First-principles data

Formula; Symmetry; Functional; Calculated VBM–CBM gap [eV]
NiFe2As2Te4; P21/c; DFT-HSE06; 0.70